ScZn4Al (space group F-43m, no. 216) | OFR2 | ΔHf -0.1 eV/atom
KHfO3 (space group C2/m, no. 12) | HSE06 | a 11.06 angstrom | b-axis lattice constant 4.116 angstrom | cell parameter along the c axis 7.209 angstrom | D_calc 6.185 g/cm^3 | mean nearest-neighbour (NN) spacing 2.028 angstrom | conventional-cell β 119.7 deg